Simulation summary

IrNiO6Sr2 [P21/c] by r²SCAN+U → shear modulus 62 GPa, Young's modulus 164 GPa